- Ni(001) on YPO4(100) (zircon structure): r2SCAN+rVV10 interfacial spacing d 1.94 Å
- film of orthorhombic FeSe₂(101) on orthorhombic YCuS₂(100): r2SCAN+rVV10 work of separation W_sep 0.38 J m⁻², shortest nearest-neighbor distance across the interface 2.35 Å, dipole potential step across the interface -0.34 eV
- TiP/4H-SiC(000-1): r2SCAN with HSE06 band edges (remark: this method failed its lab check) electron barrier height 1.79 eV, hole barrier height 1.34 eV
- film of rhombohedral Pt₃Te₄(0001) on orthorhombic Sr₂Sn(101): r2SCAN+rVV10 shortest nearest-neighbor distance across the interface 2.95 Å, dipole potential step across the interface 1.84 eV
- amorphous ZrO₂ covered by crystalline Ti₃Hf, interfacial oxygen 7 nm⁻²: DFT (r2SCAN) (remark: a learned potential made the glass; this method failed its lab check) WF_eff 3.508 eV
- ZrNi2Si2 on O-terminated diamond(001): r2SCAN with HSE06 band edges (remark: this method failed its lab check) electron barrier height 3.59 eV, hole barrier height 1.70 eV
- In₀.₆₈₇₅Al₀.₃₁₂₅Sb/InAs₀.₃₁₂₅Sb₀.₆₈₇₅ heterostructure, (001) orientation, at the in-plane lattice constant of InAs₀.₃₁₂₅Sb₀.₆₈₇₅: HSE06 with spin–orbit coupling (remark: a layer has next to no gap) barrier height for electrons going from In₀.₆₈₇₅Al₀.₃₁₂₅Sb to InAs₀.₃₁₂₅Sb₀.₆₈₇₅ -0.704 eV, barrier height for holes going from In₀.₆₈₇₅Al₀.₃₁₂₅Sb to InAs₀.₃₁₂₅Sb₀.₆₈₇₅ -0.005 eV, calculated band gap Eg of In₀.₆₈₇₅Al₀.₃₁₂₅Sb 0.646 eV, calculated band gap Eg of InAs₀.₃₁₂₅Sb₀.₆₈₇₅ -0.062 eV
- In₀.₆₈₇₅Ga₀.₃₁₂₅As/Al₀.₁₂₅Ga₀.₈₇₅As₀.₄₃₇₅Sb₀.₅₆₂₅ heterostructure, (001) orientation, at the in-plane lattice constant of InP: HSE06 with spin–orbit coupling barrier height for electrons going from In₀.₆₈₇₅Ga₀.₃₁₂₅As to Al₀.₁₂₅Ga₀.₈₇₅As₀.₄₃₇₅Sb₀.₅₆₂₅ 0.717 eV, barrier height for holes going from In₀.₆₈₇₅Ga₀.₃₁₂₅As to Al₀.₁₂₅Ga₀.₈₇₅As₀.₄₃₇₅Sb₀.₅₆₂₅ -0.334 eV, calculated band gap Eg of In₀.₆₈₇₅Ga₀.₃₁₂₅As 0.477 eV, calculated band gap Eg of Al₀.₁₂₅Ga₀.₈₇₅As₀.₄₃₇₅Sb₀.₅₆₂₅ 0.861 eV